When a C atom (in C2F3O2; bonded to 2 O and C) of reacted CF3COOH (split into C2F3O2 (on Si) and H (on O)) on dried amorphous SiO2, with strained, exposed Si and 1.4 free OH per nm² (coverage 0.69 per nm²) is calculated with r²SCAN ΔSCF on r²SCAN+rVV10 geometries (remark: not checked against measurements; one small patch, and a learned potential made the glass; the surface is metastable, as it has a lower form; other products may be lower; less sure, as electrons probably drifted into a level that the hole pulls down), the C 1s BE shift (reference: C attached to C and 2 O in CF3COOH vapor) is -0.67 eV and the final-state contribution to the C 1s core-level shift relative to C bonded to 2 O and C in gas-phase CF3COOH is -1.06 eV.